Computed values

- cubic Sc2NiAl (space group Fm-3m): DFT (r2SCAN) calculated band gap 0.00 eV
- orthorhombic Li2NbVS4 (space group Pmma): hybrid DFT (HSE06) calculated band gap 1.21 eV
- cubic NOF3 (space group Pa-3): hybrid DFT (HSE06) calculated band gap 7.63 eV
- orthorhombic PtSbAs (space group Pca2_1): hybrid DFT (HSE06) calculated band gap 0.40 eV